Simulation summary

r2SCAN gives cubic Pt6MnZr (space group Fm-3m) a magnetisation μ0M of 0.00 T and an abs(P(EF)) of 0.00 %.